Computed values

Task: estimate the PBEsol on HSE06 geometries result for a scandium substitutional in silicon (Si) (charge 0, spin 1/2, about Cs symmetry, nucleus: Si with 4 Si at 2.35 to 2.36 Å, 5.56 Å from the atom with the most spin, mean of 3 alike) (remark: sensitive to the k-mesh).
Answer: integrated spin magnetization in the atom's Voronoi volume 0.016 electrons